DFT results

At the r2SCAN level, LiBa3CeMgCd4As7 (Pm) shows a maximum magnetic moment on an individual atom of 1.04 μ_B, a saturation magnetisation μ_0M_s of 0.00 T and an energetic preference for ferromagnetism over the lowest-lying alternative ordering of -1 meV per magnetic atom.

According to r2SCAN+U, NiPtO2 (R-3m) has a maximum magnetic moment on an individual atom of 1.39 μ_B, a saturation magnetisation μ_0M_s of 0.27 T, a magnitude of the spin polarization at the Fermi level of 79 % and an energetic preference for ferromagnetism over the lowest-lying alternative ordering of 58 meV per magnetic atom.

At the r2SCAN+U level, SrMn(CO3)2 (P-31c, no. 163) shows a maximum magnetic moment on an individual atom of 4.29 μ_B, a saturation magnetisation μ_0M_s of 0.00 T and an energetic preference for ferromagnetism over the lowest-lying alternative ordering of -4 meV per magnetic atom.

According to r2SCAN+U, Sm2Gd2Cu2TiO10 (P2_1/c, no. 14) (remark: 4f moments left out) has a maximum magnetic moment on an individual atom of 6.83 μ_B, a saturation magnetisation μ_0M_s of 0.00 T and an energetic preference for ferromagnetism over the lowest-lying alternative ordering of -73 meV per magnetic atom.

At the r2SCAN level, the calcium iron nitride Ca6FeN5 (C2, no. 5) shows a maximum magnetic moment on an individual atom of 3.47 μ_B, a saturation magnetisation μ_0M_s of 0.00 T and an energetic preference for ferromagnetism over the lowest-lying alternative ordering of -13 meV per magnetic atom.

At the r2SCAN level, LiCuFeSnS4 (Pm) shows a maximum magnetic moment on an individual atom of 3.21 μ_B, a saturation magnetisation μ_0M_s of 0.00 T, a magnitude of the spin polarization at the Fermi level of 0.00 % and an energetic preference for ferromagnetism over the lowest-lying alternative ordering of -95 meV per magnetic atom.

According to r2SCAN+U, the silver copper oxide AgCuO2 (P2/m, no. 10) has a maximum magnetic moment on an individual atom of 0.58 μ_B, a saturation magnetisation μ_0M_s of 0.00 T, a magnitude of the spin polarization at the Fermi level of 0.00 % and an energetic preference for ferromagnetism over the lowest-lying alternative ordering of -13 meV per magnetic atom.

At the vdW-DF3-opt2 level, the technetium telluride TcTe2 (C2/m, no. 12) shows a maximum magnetic moment on an individual atom of 0.55 μ_B, a saturation magnetisation μ_0M_s of 0.00 T, a magnitude of the spin polarization at the Fermi level of 0.00 % and an energetic preference for ferromagnetism over the lowest-lying alternative ordering of -12 meV per magnetic atom.

At the r2SCAN level, the iron oxide Fe3O5 (Cmcm, no. 63) shows a maximum magnetic moment on an individual atom of 3.68 μ_B, a saturation magnetisation μ_0M_s of 0.00 T and an energetic preference for ferromagnetism over the lowest-lying alternative ordering of -253 meV per magnetic atom.

According to r2SCAN, the barium silver fluoride Ba2AgF8 (Immm, no. 71) has a maximum magnetic moment on an individual atom of 0.47 μ_B, a saturation magnetisation μ_0M_s of 0.00 T and an energetic preference for ferromagnetism over the lowest-lying alternative ordering of -1 meV per magnetic atom.

At the HSE06 level, the nickel indium oxide Ni2InO4 (R-3m, no. 166) (remark: the magnetic order is undecided) shows a maximum magnetic moment on an individual atom of 1.71 μ_B, a saturation magnetisation μ_0M_s of 0.00 T and an energetic preference for ferromagnetism over the lowest-lying alternative ordering of -64 meV per magnetic atom.

At the r2SCAN+U level, the vanadium tungsten oxide V4WO9 (P-1, no. 2) shows a maximum magnetic moment on an individual atom of 1.51 μ_B, a saturation magnetisation μ_0M_s of 0.13 T and an energetic preference for ferromagnetism over the lowest-lying alternative ordering of -34 meV per magnetic atom.